Computed values

With DFT (PBEsol), we obtain for the band of the O-H stretch of weakly hydrogen-bonded OH bonded to Si (the higher in wavenumber of 2 such; 2 modes per cell) at the reacting site before the step O-SiMe3* + HfCl4 → O-HfCl3* + SiMe3Cl (earlier: SiMe3(NMe2) binds at O-H and loses NMe2 as HNMe2) on hydroxylated (101) face of α-cristobalite SiO2 with 4.9 OH nm⁻² present as single silanols (1.6 nm² supercell) (remark: not checked against measurements) an infrared band strength per cell for out-of-plane polarisation of 0.4 km/mol.